At the SevenNet-l3i5 (machine-learned potential) level, orthorhombic NbZr2TiN4 [Pmm2] (remark: without LO-TO splitting) shows a maximum zone-center phonon frequency (no LO-TO splitting) of 746 cm-1.
According to MACE-MPA-0 (machine-learned potential), monoclinic Sc4PAsBi2 [P2/m] (remark: without LO-TO splitting) has a maximum zone-center phonon frequency (no LO-TO splitting) of 305 cm-1.
According to PBEsol, tetragonal AgCuMgSiTe4 [I-4] (cell parameters taken from AgCuCdSiTe4) (remark: without LO-TO splitting) has a maximum zone-center phonon frequency (no LO-TO splitting) of 346 cm-1.
According to WC, cubic NbRh3 [Pm-3m] (+3% equibiaxial strain in (110)) (remark: without LO-TO splitting) has a maximum zone-center phonon frequency (no LO-TO splitting) of 228 cm-1.
According to PET-OMat-S (machine-learned potential), LiAgAl2 [P4/mmm] (remark: without LO-TO splitting) has a maximum zone-center phonon frequency (no LO-TO splitting) of 401 cm-1.
At the PBEsol level, orthorhombic GeHfO4 [C2221] (remark: without LO-TO splitting) shows a maximum zone-center phonon frequency (no LO-TO splitting) of 1010 cm-1.
According to PET-OMat-S (machine-learned potential), La2GaFeO6 [R-3] (remark: not the ground state; without LO-TO splitting) has a maximum zone-center phonon frequency (no LO-TO splitting) of 655 cm-1.
According to PBEsol, CsLi2VO4 [I-42m] (remark: without LO-TO splitting) has a maximum zone-center phonon frequency (no LO-TO splitting) of 811 cm-1.